Relaxed structures from a DFT study of these cases:
- a 2-atom Pd cluster on Ag(111)
- a single Pd adatom on Ag(111)
- a 3-atom Pd cluster on Ag(111)
- a 4-atom Pd cluster on Ag(111)
- a 5-atom Pd cluster on Ag(111)
- a 6-atom Pd cluster on Ag(111)

They can include metastable forms and reference structures, such as a clean host or a free molecule. Learned potentials proposed many of the starting structures, and made any amorphous part.

A slab (Ag64Pd), relaxed in r2SCAN+rVV10 with the first 32 atoms held:
65
Lattice="11.5315 0 0 5.7657 9.9866 0 0 0 25.6" pbc="T T F"
Ag 1.441 0.832 2
Ag 4.324 0.832 2
Ag 7.207 0.832 2
Ag 10.09 0.832 2
Ag 2.883 3.329 2
Ag 5.766 3.329 2
Ag 8.649 3.329 2
Ag 11.532 3.329 2
Ag 4.324 5.826 2
Ag 7.207 5.826 2
Ag 10.09 5.826 2
Ag 12.973 5.826 2
Ag 5.766 8.322 2
Ag 8.649 8.322 2
Ag 11.532 8.322 2
Ag 14.414 8.322 2
Ag 2.883 1.664 4.354
Ag 5.766 1.664 4.354
Ag 8.649 1.664 4.354
Ag 11.532 1.664 4.354
Ag 4.324 4.161 4.354
Ag 7.207 4.161 4.354
Ag 10.09 4.161 4.354
Ag 12.973 4.161 4.354
Ag 5.766 6.658 4.354
Ag 8.649 6.658 4.354
Ag 11.532 6.658 4.354
Ag 14.414 6.658 4.354
Ag 7.207 9.154 4.354
Ag 10.09 9.154 4.354
Ag 12.973 9.154 4.354
Ag 15.856 9.154 4.354
Ag 8.646 0 6.671
Ag 4.322 2.495 6.67
Ag 7.199 2.498 6.688
Ag 10.093 2.498 6.688
Ag 12.97 2.495 6.671
Ag 5.763 4.986 6.688
Ag 8.646 4.992 6.675
Ag 11.529 4.986 6.688
Ag 14.412 4.996 6.67
Ag 4.323 7.488 6.671
Ag 7.21 7.491 6.688
Ag 10.082 7.491 6.688
Ag 12.969 7.488 6.671
Ag 8.646 9.984 6.671
Ag 11.533 9.983 6.67
Ag 17.292 9.983 6.671
Ag 1.381 0.797 8.989
Ag 4.38 0.796 8.987
Ag 7.221 0.828 9.017
Ag 10.071 0.828 9.017
Ag 8.645 3.33 9.024
Ag 2.879 3.394 8.987
Ag 4.328 5.839 9.017
Ag 7.207 5.822 9.024
Ag 10.084 5.822 9.024
Ag 12.963 5.839 9.017
Ag 5.753 8.307 9.017
Ag 11.539 8.307 9.017
Ag 14.412 8.32 9.017
Ag 5.747 3.318 9.052
Ag 11.543 3.319 9.051
Ag 8.646 8.337 9.052
Pd 2.884 1.663 10.96

A slab (Ag64Pd), relaxed in r2SCAN+rVV10 with the first 32 atoms held:
65
Lattice="11.5315 0 0 5.7657 9.9866 0 0 0 25.6" pbc="T T F"
Ag 1.441 0.832 2
Ag 4.324 0.832 2
Ag 7.207 0.832 2
Ag 10.09 0.832 2
Ag 2.883 3.329 2
Ag 5.766 3.329 2
Ag 8.649 3.329 2
Ag 11.532 3.329 2
Ag 4.324 5.826 2
Ag 7.207 5.826 2
Ag 10.09 5.826 2
Ag 12.973 5.826 2
Ag 5.766 8.322 2
Ag 8.649 8.322 2
Ag 11.532 8.322 2
Ag 14.414 8.322 2
Ag 2.883 1.664 4.354
Ag 5.766 1.664 4.354
Ag 8.649 1.664 4.354
Ag 11.532 1.664 4.354
Ag 4.324 4.161 4.354
Ag 7.207 4.161 4.354
Ag 10.09 4.161 4.354
Ag 12.973 4.161 4.354
Ag 5.766 6.658 4.354
Ag 8.649 6.658 4.354
Ag 11.532 6.658 4.354
Ag 14.414 6.658 4.354
Ag 7.207 9.154 4.354
Ag 10.09 9.154 4.354
Ag 12.973 9.154 4.354
Ag 15.856 9.154 4.354
Ag 2.883 0 6.673
Ag 8.643 0 6.673
Ag 11.529 0 6.679
Ag 1.441 2.495 6.674
Ag 4.317 2.498 6.687
Ag 7.21 2.498 6.688
Ag 10.085 2.495 6.674
Ag 2.881 4.99 6.675
Ag 5.763 4.988 6.673
Ag 8.645 4.99 6.674
Ag 11.529 4.992 6.675
Ag 7.206 7.487 6.679
Ag 10.089 7.49 6.674
Ag 12.969 7.49 6.675
Ag 15.852 7.487 6.679
Ag 11.529 9.979 6.687
Ag 1.445 0.818 9.016
Ag 4.322 0.831 9.022
Ag 7.204 0.831 9.022
Ag 10.08 0.818 9.016
Ag 5.763 3.326 9.022
Ag 11.529 3.267 8.995
Ag 4.335 5.824 9.016
Ag 7.19 5.824 9.016
Ag 10.035 5.854 8.995
Ag 13.02 5.852 8.998
Ag 5.763 8.32 9.023
Ag 8.638 8.332 9.016
Ag 14.418 8.332 9.016
Ag 2.869 3.333 9.051
Ag 8.658 3.334 9.052
Ag 11.528 8.308 9.051
Pd 11.524 4.989 10.982

A slab (Ag64Pd), relaxed in RPBE with the first 32 atoms held:
65
Lattice="11.9102 0 0 5.9551 10.3145 0 0 0 26.4407" pbc="T T F"
Ag 1.488 0.859 2.066
Ag 4.466 0.859 2.066
Ag 7.444 0.859 2.066
Ag 10.421 0.859 2.066
Ag 2.978 3.438 2.066
Ag 5.955 3.438 2.066
Ag 8.933 3.438 2.066
Ag 11.911 3.438 2.066
Ag 4.466 6.017 2.066
Ag 7.444 6.017 2.066
Ag 10.421 6.017 2.066
Ag 13.399 6.017 2.066
Ag 5.955 8.595 2.066
Ag 8.933 8.595 2.066
Ag 11.911 8.595 2.066
Ag 14.887 8.595 2.066
Ag 2.978 1.719 4.497
Ag 5.955 1.719 4.497
Ag 8.933 1.719 4.497
Ag 11.911 1.719 4.497
Ag 4.466 4.298 4.497
Ag 7.444 4.298 4.497
Ag 10.421 4.298 4.497
Ag 13.399 4.298 4.497
Ag 5.955 6.877 4.497
Ag 8.933 6.877 4.497
Ag 11.911 6.877 4.497
Ag 14.887 6.877 4.497
Ag 7.444 9.455 4.497
Ag 10.421 9.455 4.497
Ag 13.399 9.455 4.497
Ag 16.377 9.455 4.497
Ag 0.005 0.003 6.892
Ag 2.978 0.002 6.886
Ag 5.951 0.003 6.892
Ag 8.933 0.001 6.88
Ag 1.491 2.578 6.886
Ag 4.465 2.578 6.886
Ag 7.438 2.581 6.899
Ag 10.428 2.581 6.899
Ag 2.978 5.152 6.892
Ag 5.955 5.15 6.899
Ag 8.933 5.157 6.886
Ag 11.911 5.151 6.899
Ag 4.467 7.735 6.88
Ag 7.45 7.74 6.899
Ag 10.416 7.74 6.899
Ag 13.399 7.736 6.881
Ag 1.439 0.831 9.301
Ag 4.516 0.831 9.3
Ag 7.461 0.857 9.299
Ag 10.405 0.857 9.299
Ag 5.943 3.431 9.336
Ag 8.933 3.442 9.309
Ag 11.922 3.431 9.335
Ag 2.978 3.495 9.301
Ag 4.473 6.033 9.299
Ag 7.447 6.015 9.309
Ag 10.419 6.015 9.309
Ag 13.393 6.033 9.299
Ag 5.944 8.582 9.299
Ag 8.933 8.61 9.336
Ag 11.921 8.582 9.299
Ag 14.888 8.595 9.302
Pd 2.978 1.719 11.329

A slab (Ag64Pd), relaxed in PBEsol with the first 32 atoms held:
65
Lattice="11.467 0 0 5.7335 9.9307 0 0 0 25.4569" pbc="T T F"
Ag 1.433 0.827 1.989
Ag 4.3 0.827 1.989
Ag 7.167 0.827 1.989
Ag 10.034 0.827 1.989
Ag 2.867 3.31 1.989
Ag 5.734 3.31 1.989
Ag 8.601 3.31 1.989
Ag 11.467 3.31 1.989
Ag 4.3 5.793 1.989
Ag 7.167 5.793 1.989
Ag 10.034 5.793 1.989
Ag 12.901 5.793 1.989
Ag 5.734 8.275 1.989
Ag 8.601 8.275 1.989
Ag 11.467 8.275 1.989
Ag 14.333 8.275 1.989
Ag 2.867 1.655 4.33
Ag 5.734 1.655 4.33
Ag 8.601 1.655 4.33
Ag 11.467 1.655 4.33
Ag 4.3 4.138 4.33
Ag 7.167 4.138 4.33
Ag 10.034 4.138 4.33
Ag 12.901 4.138 4.33
Ag 5.734 6.621 4.33
Ag 8.601 6.621 4.33
Ag 11.467 6.621 4.33
Ag 14.333 6.621 4.33
Ag 7.167 9.103 4.33
Ag 10.034 9.103 4.33
Ag 12.9 9.103 4.33
Ag 15.767 9.103 4.33
Ag 8.598 0 6.63
Ag 4.298 2.481 6.63
Ag 7.159 2.484 6.647
Ag 10.036 2.484 6.647
Ag 12.898 2.481 6.63
Ag 5.731 4.957 6.647
Ag 8.598 4.964 6.635
Ag 11.465 4.958 6.647
Ag 14.331 4.968 6.629
Ag 4.299 7.446 6.63
Ag 7.169 7.449 6.647
Ag 10.026 7.449 6.647
Ag 12.897 7.446 6.63
Ag 8.598 9.929 6.63
Ag 11.468 9.927 6.629
Ag 17.195 9.927 6.63
Ag 1.373 0.793 8.926
Ag 4.356 0.791 8.924
Ag 2.863 3.375 8.925
Ag 7.18 0.823 8.954
Ag 10.015 0.824 8.954
Ag 5.715 3.299 8.989
Ag 8.597 3.312 8.961
Ag 11.478 3.3 8.988
Ag 4.303 5.806 8.954
Ag 7.166 5.789 8.961
Ag 10.027 5.789 8.962
Ag 12.891 5.806 8.955
Ag 5.721 8.261 8.954
Ag 8.597 8.291 8.989
Ag 11.474 8.26 8.955
Ag 14.331 8.274 8.954
Pd 2.867 1.654 10.886

A slab (Ag64Pd2), relaxed in r2SCAN+rVV10 with the first 32 atoms held:
66
Lattice="11.5315 0 0 5.7657 9.9866 0 0 0 25.6" pbc="T T F"
Ag 1.441 0.832 2
Ag 4.324 0.832 2
Ag 7.207 0.832 2
Ag 10.09 0.832 2
Ag 2.883 3.329 2
Ag 5.766 3.329 2
Ag 8.649 3.329 2
Ag 11.532 3.329 2
Ag 4.324 5.826 2
Ag 7.207 5.826 2
Ag 10.09 5.826 2
Ag 12.973 5.826 2
Ag 5.766 8.322 2
Ag 8.649 8.322 2
Ag 11.532 8.322 2
Ag 14.414 8.322 2
Ag 2.883 1.664 4.354
Ag 5.766 1.664 4.354
Ag 8.649 1.664 4.354
Ag 11.532 1.664 4.354
Ag 4.324 4.161 4.354
Ag 7.207 4.161 4.354
Ag 10.09 4.161 4.354
Ag 12.973 4.161 4.354
Ag 5.766 6.658 4.354
Ag 8.649 6.658 4.354
Ag 11.532 6.658 4.354
Ag 14.414 6.658 4.354
Ag 7.207 9.154 4.354
Ag 10.09 9.154 4.354
Ag 12.973 9.154 4.354
Ag 15.856 9.154 4.354
Ag 2.88 0.001 6.683
Ag 11.525 0 6.688
Ag 4.327 2.493 6.7
Ag 7.203 2.509 6.656
Ag 10.085 2.491 6.689
Ag 12.965 2.497 6.688
Ag 5.763 4.99 6.683
Ag 8.65 4.991 6.68
Ag 11.533 4.989 6.696
Ag 14.407 4.995 6.688
Ag 7.208 7.487 6.671
Ag 10.092 7.487 6.681
Ag 12.971 7.492 6.689
Ag 15.851 7.489 6.684
Ag 11.517 9.979 6.657
Ag 14.418 9.982 6.665
Ag 7.139 0.87 8.904
Ag 1.451 0.832 9.026
Ag 4.309 0.826 9.048
Ag 10.13 0.798 9.034
Ag 2.874 3.33 9.031
Ag 8.64 3.372 9.022
Ag 4.329 5.81 9.026
Ag 7.205 5.832 9.021
Ag 10.087 5.826 9.027
Ag 5.789 8.306 9.018
Ag 8.641 8.318 9.021
Ag 11.491 8.307 9.03
Ag 14.464 8.292 9.023
Ag 5.763 3.34 9.051
Ag 11.517 3.322 9.053
Ag 12.969 5.835 9.052
Pd 8.573 1.593 11.022
Pd 13.024 9.253 11.019

A slab (Ag64Pd2), relaxed in r2SCAN+rVV10 with the first 32 atoms held:
66
Lattice="11.5315 0 0 5.7657 9.9866 0 0 0 25.6" pbc="T T F"
Ag 1.441 0.832 2
Ag 4.324 0.832 2
Ag 7.207 0.832 2
Ag 10.09 0.832 2
Ag 2.883 3.329 2
Ag 5.766 3.329 2
Ag 8.649 3.329 2
Ag 11.532 3.329 2
Ag 4.324 5.826 2
Ag 7.207 5.826 2
Ag 10.09 5.826 2
Ag 12.973 5.826 2
Ag 5.766 8.322 2
Ag 8.649 8.322 2
Ag 11.532 8.322 2
Ag 14.414 8.322 2
Ag 2.883 1.664 4.354
Ag 5.766 1.664 4.354
Ag 8.649 1.664 4.354
Ag 11.532 1.664 4.354
Ag 4.324 4.161 4.354
Ag 7.207 4.161 4.354
Ag 10.09 4.161 4.354
Ag 12.973 4.161 4.354
Ag 5.766 6.658 4.354
Ag 8.649 6.658 4.354
Ag 11.532 6.658 4.354
Ag 14.414 6.658 4.354
Ag 7.207 9.154 4.354
Ag 10.09 9.154 4.354
Ag 12.973 9.154 4.354
Ag 15.856 9.154 4.354
Ag 11.572 4.966 6.623
Ag 10.082 7.522 6.631
Ag 2.865 0.024 6.661
Ag 4.325 2.508 6.683
Ag 7.19 2.477 6.666
Ag 10.097 2.496 6.688
Ag 12.965 2.508 6.7
Ag 2.901 5.007 6.694
Ag 5.799 5.007 6.731
Ag 8.629 4.981 6.653
Ag 7.202 7.463 6.701
Ag 12.943 7.492 6.721
Ag 15.848 7.492 6.686
Ag 5.762 9.979 6.691
Ag 11.516 9.972 6.704
Ag 14.408 9.985 6.688
Ag 10.189 5.837 8.769
Ag 7.173 0.792 9.025
Ag 10.075 0.825 9.042
Ag 1.41 0.873 9.025
Ag 4.308 0.857 9.035
Ag 2.883 3.345 9.029
Ag 5.76 3.344 9.035
Ag 8.572 3.254 8.963
Ag 4.377 5.833 9.043
Ag 5.76 8.311 9.034
Ag 14.404 8.314 9.033
Ag 8.588 8.423 8.953
Ag 11.514 3.336 9.11
Ag 13.003 5.822 9.059
Ag 11.477 8.314 9.16
Ag 7.38 5.837 9.287
Pd 9.774 4.453 10.961
Pd 9.607 7.11 10.982

A slab (Ag64Pd2), relaxed in RPBE with the first 32 atoms held:
66
Lattice="11.9102 0 0 5.9551 10.3145 0 0 0 26.4407" pbc="T T F"
Ag 1.488 0.859 2.066
Ag 4.466 0.859 2.066
Ag 7.444 0.859 2.066
Ag 10.421 0.859 2.066
Ag 2.978 3.438 2.066
Ag 5.955 3.438 2.066
Ag 8.933 3.438 2.066
Ag 11.911 3.438 2.066
Ag 4.466 6.017 2.066
Ag 7.444 6.017 2.066
Ag 10.421 6.017 2.066
Ag 13.399 6.017 2.066
Ag 5.955 8.595 2.066
Ag 8.933 8.595 2.066
Ag 11.911 8.595 2.066
Ag 14.887 8.595 2.066
Ag 2.978 1.719 4.497
Ag 5.955 1.719 4.497
Ag 8.933 1.719 4.497
Ag 11.911 1.719 4.497
Ag 4.466 4.298 4.497
Ag 7.444 4.298 4.497
Ag 10.421 4.298 4.497
Ag 13.399 4.298 4.497
Ag 5.955 6.877 4.497
Ag 8.933 6.877 4.497
Ag 11.911 6.877 4.497
Ag 14.887 6.877 4.497
Ag 7.444 9.455 4.497
Ag 10.421 9.455 4.497
Ag 13.399 9.455 4.497
Ag 16.377 9.455 4.497
Ag 2.978 0 6.886
Ag 8.935 -0.001 6.878
Ag 11.9 0.005 6.899
Ag 4.472 2.577 6.902
Ag 7.444 2.582 6.877
Ag 10.416 2.573 6.9
Ag 13.393 2.581 6.893
Ag 8.939 5.145 6.896
Ag 5.957 5.158 6.885
Ag 11.915 5.155 6.902
Ag 14.883 5.163 6.893
Ag 7.451 7.733 6.874
Ag 10.436 7.739 6.897
Ag 13.401 7.744 6.899
Ag 16.369 7.743 6.898
Ag 11.908 10.313 6.878
Ag 7.378 0.899 9.226
Ag 10.468 0.829 9.326
Ag 1.503 0.86 9.301
Ag 4.446 0.858 9.315
Ag 2.969 3.443 9.308
Ag 11.9 3.435 9.329
Ag 5.948 3.458 9.316
Ag 8.924 3.464 9.338
Ag 4.475 6.004 9.3
Ag 7.448 6.023 9.296
Ag 10.422 6.018 9.305
Ag 13.397 6.027 9.329
Ag 5.987 8.578 9.288
Ag 8.932 8.591 9.297
Ag 11.886 8.593 9.34
Ag 14.939 8.568 9.322
Pd 8.892 1.602 11.389
Pd 13.489 9.55 11.387

A slab (Ag64Pd2), relaxed in PBEsol with the first 32 atoms held:
66
Lattice="11.467 0 0 5.7335 9.9307 0 0 0 25.4569" pbc="T T F"
Ag 1.433 0.827 1.989
Ag 4.3 0.827 1.989
Ag 7.167 0.827 1.989
Ag 10.034 0.827 1.989
Ag 2.867 3.31 1.989
Ag 5.734 3.31 1.989
Ag 8.601 3.31 1.989
Ag 11.467 3.31 1.989
Ag 4.3 5.793 1.989
Ag 7.167 5.793 1.989
Ag 10.034 5.793 1.989
Ag 12.901 5.793 1.989
Ag 5.734 8.275 1.989
Ag 8.601 8.275 1.989
Ag 11.467 8.275 1.989
Ag 14.333 8.275 1.989
Ag 2.867 1.655 4.33
Ag 5.734 1.655 4.33
Ag 8.601 1.655 4.33
Ag 11.467 1.655 4.33
Ag 4.3 4.138 4.33
Ag 7.167 4.138 4.33
Ag 10.034 4.138 4.33
Ag 12.901 4.138 4.33
Ag 5.734 6.621 4.33
Ag 8.601 6.621 4.33
Ag 11.467 6.621 4.33
Ag 14.333 6.621 4.33
Ag 7.167 9.103 4.33
Ag 10.034 9.103 4.33
Ag 12.9 9.103 4.33
Ag 15.767 9.103 4.33
Ag 2.865 0.001 6.642
Ag 11.462 0.001 6.647
Ag 7.166 2.495 6.62
Ag 12.894 2.485 6.648
Ag 5.732 4.964 6.642
Ag 8.604 4.962 6.641
Ag 14.328 4.969 6.648
Ag 7.17 7.446 6.63
Ag 10.039 7.447 6.643
Ag 15.764 7.449 6.644
Ag 11.456 9.925 6.621
Ag 14.338 9.927 6.628
Ag 4.304 2.48 6.658
Ag 10.029 2.478 6.651
Ag 11.47 4.962 6.655
Ag 12.9 7.452 6.65
Ag 7.101 0.866 8.859
Ag 1.445 0.828 8.964
Ag 4.285 0.823 8.983
Ag 10.076 0.795 8.978
Ag 2.859 3.313 8.969
Ag 5.731 3.324 8.985
Ag 11.454 3.305 8.99
Ag 8.593 3.35 8.974
Ag 4.306 5.779 8.964
Ag 7.167 5.8 8.959
Ag 10.033 5.794 8.965
Ag 12.898 5.804 8.99
Ag 14.384 8.248 8.97
Ag 5.759 8.26 8.955
Ag 8.595 8.273 8.959
Ag 11.432 8.264 8.979
Pd 8.533 1.571 10.965
Pd 12.962 9.204 10.962

A slab (Ag64Pd3), relaxed in r2SCAN+rVV10 with the first 32 atoms held:
67
Lattice="11.5315 0 0 5.7657 9.9866 0 0 0 25.6" pbc="T T F"
Ag 1.441 0.832 2
Ag 4.324 0.832 2
Ag 7.207 0.832 2
Ag 10.09 0.832 2
Ag 2.883 3.329 2
Ag 5.766 3.329 2
Ag 8.649 3.329 2
Ag 11.532 3.329 2
Ag 4.324 5.826 2
Ag 7.207 5.826 2
Ag 10.09 5.826 2
Ag 12.973 5.826 2
Ag 5.766 8.322 2
Ag 8.649 8.322 2
Ag 11.532 8.322 2
Ag 14.414 8.322 2
Ag 2.883 1.664 4.354
Ag 5.766 1.664 4.354
Ag 8.649 1.664 4.354
Ag 11.532 1.664 4.354
Ag 4.324 4.161 4.354
Ag 7.207 4.161 4.354
Ag 10.09 4.161 4.354
Ag 12.973 4.161 4.354
Ag 5.766 6.658 4.354
Ag 8.649 6.658 4.354
Ag 11.532 6.658 4.354
Ag 14.414 6.658 4.354
Ag 7.207 9.154 4.354
Ag 10.09 9.154 4.354
Ag 12.973 9.154 4.354
Ag 15.856 9.154 4.354
Ag 2.881 0.001 6.689
Ag 4.327 2.492 6.697
Ag 7.206 2.502 6.673
Ag 10.087 2.503 6.673
Ag 12.966 2.493 6.697
Ag 5.761 4.99 6.688
Ag 8.646 4.992 6.681
Ag 11.532 4.991 6.689
Ag 14.412 4.997 6.697
Ag 4.329 7.486 6.674
Ag 7.205 7.489 6.681
Ag 10.088 7.489 6.681
Ag 12.965 7.486 6.674
Ag 5.769 9.981 6.673
Ag 11.524 9.981 6.673
Ag 14.413 9.985 6.656
Ag 7.147 0.865 8.95
Ag 10.148 0.866 8.949
Ag 2.881 3.327 9.034
Ag 8.647 3.37 9.037
Ag 4.334 5.817 9.05
Ag 7.208 5.827 9.027
Ag 10.084 5.827 9.027
Ag 5.799 8.301 9.038
Ag 8.646 8.317 9.027
Ag 11.493 8.3 9.038
Ag 14.412 8.252 8.952
Ag 1.451 0.824 9.051
Ag 4.312 0.824 9.051
Ag 5.764 3.34 9.05
Ag 11.53 3.341 9.051
Ag 12.96 5.818 9.05
Pd 8.646 1.566 11.055
Pd 13.056 9.205 11.056
Pd 15.767 9.206 11.056

A slab (Ag64Pd3), relaxed in r2SCAN+rVV10 with the first 32 atoms held:
67
Lattice="11.5315 0 0 5.7657 9.9866 0 0 0 25.6" pbc="T T F"
Ag 1.441 0.832 2
Ag 4.324 0.832 2
Ag 7.207 0.832 2
Ag 10.09 0.832 2
Ag 2.883 3.329 2
Ag 5.766 3.329 2
Ag 8.649 3.329 2
Ag 11.532 3.329 2
Ag 4.324 5.826 2
Ag 7.207 5.826 2
Ag 10.09 5.826 2
Ag 12.973 5.826 2
Ag 5.766 8.322 2
Ag 8.649 8.322 2
Ag 11.532 8.322 2
Ag 14.414 8.322 2
Ag 2.883 1.664 4.354
Ag 5.766 1.664 4.354
Ag 8.649 1.664 4.354
Ag 11.532 1.664 4.354
Ag 4.324 4.161 4.354
Ag 7.207 4.161 4.354
Ag 10.09 4.161 4.354
Ag 12.973 4.161 4.354
Ag 5.766 6.658 4.354
Ag 8.649 6.658 4.354
Ag 11.532 6.658 4.354
Ag 14.414 6.658 4.354
Ag 7.207 9.154 4.354
Ag 10.09 9.154 4.354
Ag 12.973 9.154 4.354
Ag 15.856 9.154 4.354
Ag 5.741 0.04 6.647
Ag 10.065 2.455 6.647
Ag 2.903 4.981 6.644
Ag 5.812 4.992 6.647
Ag 11.51 4.98 6.644
Ag 12.971 7.514 6.644
Ag 0.003 0.004 6.694
Ag 1.474 2.503 6.696
Ag 4.303 2.532 6.726
Ag 7.206 2.496 6.689
Ag 8.689 4.991 6.725
Ag 7.2 7.49 6.694
Ag 10.079 7.456 6.696
Ag 15.831 7.514 6.696
Ag 8.65 9.979 6.693
Ag 14.391 9.951 6.726
Ag 12.972 5.827 8.805
Ag 11.449 3.214 8.9
Ag 4.462 5.811 8.9
Ag 11.474 8.448 8.9
Ag 1.439 0.835 9.043
Ag 7.197 0.838 9.04
Ag 10.046 0.757 9.033
Ag 4.281 0.905 9.033
Ag 5.774 3.333 9.039
Ag 8.647 3.317 9.04
Ag 7.293 5.825 9.033
Ag 5.763 8.318 9.044
Ag 8.653 8.321 9.044
Ag 2.834 3.422 9.293
Ag 10.194 5.819 9.296
Ag 14.357 8.235 9.296
Pd 12.263 4.458 11.032
Pd 14.511 5.897 11.033
Pd 12.141 7.124 11.034

A slab (Ag64Pd3), relaxed in RPBE with the first 32 atoms held:
67
Lattice="11.9102 0 0 5.9551 10.3145 0 0 0 26.4407" pbc="T T F"
Ag 1.488 0.859 2.066
Ag 4.466 0.859 2.066
Ag 7.444 0.859 2.066
Ag 10.421 0.859 2.066
Ag 2.978 3.438 2.066
Ag 5.955 3.438 2.066
Ag 8.933 3.438 2.066
Ag 11.911 3.438 2.066
Ag 4.466 6.017 2.066
Ag 7.444 6.017 2.066
Ag 10.421 6.017 2.066
Ag 13.399 6.017 2.066
Ag 5.955 8.595 2.066
Ag 8.933 8.595 2.066
Ag 11.911 8.595 2.066
Ag 14.887 8.595 2.066
Ag 2.978 1.719 4.497
Ag 5.955 1.719 4.497
Ag 8.933 1.719 4.497
Ag 11.911 1.719 4.497
Ag 4.466 4.298 4.497
Ag 7.444 4.298 4.497
Ag 10.421 4.298 4.497
Ag 13.399 4.298 4.497
Ag 5.955 6.877 4.497
Ag 8.933 6.877 4.497
Ag 11.911 6.877 4.497
Ag 14.887 6.877 4.497
Ag 7.444 9.455 4.497
Ag 10.421 9.455 4.497
Ag 13.399 9.455 4.497
Ag 16.377 9.455 4.497
Ag 2.977 0.001 6.892
Ag 8.933 0 6.87
Ag 4.471 2.575 6.902
Ag 7.447 2.578 6.889
Ag 10.419 2.579 6.889
Ag 13.393 2.575 6.902
Ag 5.954 5.156 6.892
Ag 8.932 5.152 6.893
Ag 11.911 5.157 6.892
Ag 14.887 5.163 6.902
Ag 4.468 7.738 6.889
Ag 7.439 7.738 6.893
Ag 10.426 7.738 6.893
Ag 13.397 7.738 6.889
Ag 5.954 10.312 6.889
Ag 11.911 10.312 6.889
Ag 1.504 0.853 9.323
Ag 4.451 0.853 9.323
Ag 7.383 0.895 9.258
Ag 10.483 0.895 9.257
Ag 2.977 3.438 9.31
Ag 5.953 3.454 9.323
Ag 8.933 3.47 9.337
Ag 11.912 3.455 9.323
Ag 4.479 6.006 9.323
Ag 7.448 6.019 9.305
Ag 10.417 6.019 9.305
Ag 13.386 6.006 9.323
Ag 14.888 8.524 9.257
Ag 5.982 8.579 9.337
Ag 8.932 8.59 9.305
Ag 11.882 8.579 9.338
Pd 8.933 1.597 11.421
Pd 13.507 9.516 11.422
Pd 16.27 9.517 11.421

A slab (Ag64Pd3), relaxed in PBEsol with the first 32 atoms held:
67
Lattice="11.467 0 0 5.7335 9.9307 0 0 0 25.4569" pbc="T T F"
Ag 1.433 0.827 1.989
Ag 4.3 0.827 1.989
Ag 7.167 0.827 1.989
Ag 10.034 0.827 1.989
Ag 2.867 3.31 1.989
Ag 5.734 3.31 1.989
Ag 8.601 3.31 1.989
Ag 11.467 3.31 1.989
Ag 4.3 5.793 1.989
Ag 7.167 5.793 1.989
Ag 10.034 5.793 1.989
Ag 12.901 5.793 1.989
Ag 5.734 8.275 1.989
Ag 8.601 8.275 1.989
Ag 11.467 8.275 1.989
Ag 14.333 8.275 1.989
Ag 2.867 1.655 4.33
Ag 5.734 1.655 4.33
Ag 8.601 1.655 4.33
Ag 11.467 1.655 4.33
Ag 4.3 4.138 4.33
Ag 7.167 4.138 4.33
Ag 10.034 4.138 4.33
Ag 12.901 4.138 4.33
Ag 5.734 6.621 4.33
Ag 8.601 6.621 4.33
Ag 11.467 6.621 4.33
Ag 14.333 6.621 4.33
Ag 7.167 9.103 4.33
Ag 10.034 9.103 4.33
Ag 12.9 9.103 4.33
Ag 15.767 9.103 4.33
Ag 2.866 0.002 6.647
Ag 8.6 -0.001 6.62
Ag 7.168 2.489 6.636
Ag 10.031 2.489 6.635
Ag 5.731 4.963 6.647
Ag 8.6 4.964 6.641
Ag 11.469 4.964 6.647
Ag 4.306 7.446 6.636
Ag 7.166 7.448 6.642
Ag 10.034 7.448 6.642
Ag 12.894 7.446 6.636
Ag 5.738 9.925 6.636
Ag 11.462 9.925 6.636
Ag 4.304 2.479 6.656
Ag 12.895 2.479 6.656
Ag 14.333 4.97 6.656
Ag 7.107 0.862 8.9
Ag 10.093 0.862 8.901
Ag 14.333 8.205 8.901
Ag 1.445 0.821 8.987
Ag 4.288 0.82 8.987
Ag 2.866 3.309 8.971
Ag 5.733 3.324 8.987
Ag 8.6 3.348 8.986
Ag 11.467 3.324 8.987
Ag 4.311 5.785 8.986
Ag 7.17 5.795 8.965
Ag 10.03 5.795 8.965
Ag 12.888 5.785 8.987
Ag 5.766 8.256 8.987
Ag 8.6 8.271 8.965
Ag 11.434 8.256 8.987
Pd 8.599 1.545 11
Pd 12.996 9.159 11
Pd 15.67 9.159 11

A slab (Ag64Pd4), relaxed in r2SCAN+rVV10 with the first 32 atoms held:
68
Lattice="11.5315 0 0 5.7657 9.9866 0 0 0 25.6" pbc="T T F"
Ag 1.441 0.832 2
Ag 4.324 0.832 2
Ag 7.207 0.832 2
Ag 10.09 0.832 2
Ag 2.883 3.329 2
Ag 5.766 3.329 2
Ag 8.649 3.329 2
Ag 11.532 3.329 2
Ag 4.324 5.826 2
Ag 7.207 5.826 2
Ag 10.09 5.826 2
Ag 12.973 5.826 2
Ag 5.766 8.322 2
Ag 8.649 8.322 2
Ag 11.532 8.322 2
Ag 14.414 8.322 2
Ag 2.883 1.664 4.354
Ag 5.766 1.664 4.354
Ag 8.649 1.664 4.354
Ag 11.532 1.664 4.354
Ag 4.324 4.161 4.354
Ag 7.207 4.161 4.354
Ag 10.09 4.161 4.354
Ag 12.973 4.161 4.354
Ag 5.766 6.658 4.354
Ag 8.649 6.658 4.354
Ag 11.532 6.658 4.354
Ag 14.414 6.658 4.354
Ag 7.207 9.154 4.354
Ag 10.09 9.154 4.354
Ag 12.973 9.154 4.354
Ag 15.856 9.154 4.354
Ag 7.191 7.48 6.637
Ag 2.879 0.014 6.657
Ag 11.532 0.008 6.677
Ag 1.443 2.498 6.685
Ag 4.327 2.492 6.692
Ag 7.204 2.494 6.704
Ag 10.088 2.494 6.687
Ag 2.889 4.997 6.683
Ag 5.756 4.986 6.676
Ag 8.657 4.987 6.674
Ag 11.535 4.992 6.683
Ag 10.099 7.48 6.659
Ag 12.967 7.495 6.695
Ag 15.843 7.486 6.675
Ag 11.524 9.981 6.697
Ag 14.412 9.985 6.704
Ag 8.631 8.316 8.863
Ag 1.439 0.884 9.044
Ag 4.319 0.873 9.048
Ag 2.882 3.345 9.027
Ag 8.659 3.312 9.049
Ag 11.536 3.329 9.03
Ag 7.225 5.748 8.954
Ag 10.134 5.793 9.038
Ag 12.984 5.817 9.027
Ag 5.702 8.369 8.957
Ag 7.191 0.822 9.06
Ag 10.083 0.847 9.05
Ag 5.759 3.331 9.056
Ag 4.308 5.817 9.06
Ag 11.555 8.297 9.058
Ag 14.407 8.315 9.054
Pd 5.925 6.739 11.056
Pd 8.63 6.733 11.072
Pd 7.248 9.095 11.076
Pd 9.947 9.091 11.078
